DFT results

With r2SCAN, we obtain for Sn₆Fe₆Ti [P6/mmm] a sizes of spin moments (with spin-orbit coupling, Fe) of 2.69 μB.